SnSSe, sheet / HSE03 / computed E_g (direct): 2.008 eV
Pb2NbZrO6 [P4/mmm] / GGA-PBEsol / DOS(E_F): 0.394 states/eV per atom
mercury aluminum oxide (HgAlO₂) [R3̄m] / GGA-PBEsol / density: 9.311 g/cm^3 / average nearest-neighbour interatomic distance: 2.142 Å / a: 2.883 Å / unit-cell parameter c: 19.30 Å / average distance from the Hg site to its 12 nearest neighbors: 2.842 Å
Ge3 Se1 Sn2 Te4 [Cm] / GGA-PBEsol / a: 22.25 Å / b lattice parameter: 4.226 Å / unit-cell parameter c: 6.103 Å / density: 6.282 g/cm^3 / average nearest-neighbour interatomic distance: 2.814 Å / conventional-cell β: 105.7 degrees
Ga4P3N [Cm], +1.2% biaxial strain in the (010) plane / SevenNet-l3i5 (machine-learned potential) / average volume per atom: 18.7 Å³/atom
tungsten molybdenum nitride (WMoN₂) [P6₃/mmc] / WC / N(E) within ~0.2 eV of E_F: 0.358 states/eV per atom
luzonite-type Ga₃InP₄ / PET-OMAD-S (machine-learned potential) / bulk modulus K: 75 GPa
C2 Fe1 Mg2 Ni4 Rh1 [I4/mmm] / PET-OMat-S (machine-learned potential) / lowest zone-center optical phonon frequency (negative if imaginary): 99.83 cm-1
SnGeSb4Te8, sheet, +4% biaxial strain in its plane / HSE / computed bandgap energy: 0.47 eV
hafnium zirconium titanium oxide (HfZrTi₂O₈) [Cmm2] / GGA-PBE (remark: doubtful) / electron band mass: 3.48 m0
β-quartz SiO₂, [11̄00] axis strained uniaxially by +1.5% / AM05 / energy difference ΔE with respect to the unstrained lattice: 1.222 meV/atom / applied uniaxial stress (σ > 0 for tension): 1.967 GPa
indium scandium aluminum nitride (InScAl₂N₄) [P3m1], (101̄0) biaxial strain, ε = +2% / r²SCAN / harmonic mean of the directional hole effective masses: 0.796 m0 / energy difference ΔE with respect to the unstrained lattice: 9.418 meV/atom / ⟨σ_∥⟩ (tension positive): 5.885 GPa